formula  space group  case  method  remark  result
CsSnSe₃  P1̄, no. 2  iodine-on-selenium substitution, site 2i at 0.34 0.21 0.95, in the growth that favours it most  r2SCAN+rVV10 with HSE06 band edges  -  E_form at the VBM (q = +1) -0.06 eV; E_form at the VBM (q = -1) 2.98 eV
BaSbO(BO₃)  Pnma, no. 62  interstitial oxygen, in the growth that favours it most  r2SCAN with HSE06 band edges  further charges may be stable  E_form at the VBM (q = 0) 1.44 eV; E_form at the VBM (q = -2) 6.55 eV
C₈H₄F₃N  P2₁/c, no. 14  sulfur-on-fluorine substitution, site 4e at 0.2 0.61 0.25, in equilibrium with the phases into which the crystal would decompose  r2SCAN+rVV10 with HSE06 band edges  -  E_form at the VBM (q = +1) 0.50 eV; E_form at the VBM (q = 0) 1.77 eV; E_form at the VBM (q = -1) 4.54 eV
Na2HgO2  I4/mmm  interstitial Na, in the growth that favours it most  r2SCAN with HSE06 band edges  further charges may be stable  E_form at the VBM (q = +1) -0.50 eV
ZnZrNb₂O₈  P2, no. 3  fluorine-on-oxygen substitution, site 2e at 0.28 0.8 0.81, in the growth that favours it most  r2SCAN with HSE06 band edges  -  E_form at the VBM (q = +1) -3.51 eV; E_form at the VBM (q = 0) 0.65 eV; E_form at the VBM (q = -1) 4.84 eV
6H-ZnS  -  missing zinc atom, site 2b at 1/3 2/3 0.83, in the growth that favours it most  r2SCAN with HSE06 band edges  further charges may be stable  E_form at the VBM (q = +2) 1.67 eV; E_form at the VBM (q = +1) 2.56 eV; E_form at the VBM (q = 0) 2.77 eV; E_form at the VBM (q = -1) 3.26 eV; E_form at the VBM (q = -2) 4.47 eV
Ca₃VN₃  Cmcm, no. 63  carbon-on-nitrogen substitution, site 8g at 0.19 0.62 0.25, in the growth that favours it most  r2SCAN with HSE06 band edges  -  E_form at the VBM (q = 0) 1.34 eV; E_form at the VBM (q = -1) 2.14 eV
BiInS₃  Pnma, no. 62  tin-on-bismuth substitution, in the growth that favours it most  r2SCAN+rVV10 with HSE06 band edges  further charges may be stable  E_form at the VBM (q = +3) -0.28 eV; E_form at the VBM (q = +2) -0.40 eV; E_form at the VBM (q = +1) -0.47 eV; E_form at the VBM (q = 0) 0.71 eV; E_form at the VBM (q = -1) 1.73 eV
hexagonal Ga₂S₃  P6₁, no. 169  magnesium-on-gallium substitution, site 6a at 0.01 0.33 0, in the growth that favours it most  r2SCAN with HSE06 band edges  -  E_form at the VBM (q = +1) 0.72 eV; E_form at the VBM (q = 0) 1.03 eV; E_form at the VBM (q = -1) 1.87 eV
ZnSiAsP  Cc, no. 9  missing arsenic atom, in the growth that favours it most  r2SCAN with HSE06 band edges  -  E_form at the VBM (q = +1) 1.90 eV; E_form at the VBM (q = 0) 2.59 eV; E_form at the VBM (q = -1) 3.77 eV
kyanite (Al2SiO5)  P-1  Cl on O's site, site 2i at 0.32 0.12 0.32, in the growth that favours it most  r2SCAN with HSE06 band edges  further charges may be stable  E_form at the VBM (q = +1) -1.05 eV; E_form at the VBM (q = -1) 12.89 eV
Sr2ScGaS5  Cmc21  Ga vacancy, in the growth that favours it most  r2SCAN with HSE06 band edges  -  E_form at the VBM (q = +3) -0.20 eV; E_form at the VBM (q = +2) 0.03 eV; E_form at the VBM (q = +1) 0.39 eV; E_form at the VBM (q = 0) 1.96 eV; E_form at the VBM (q = -1) 2.90 eV; E_form at the VBM (q = -2) 4.58 eV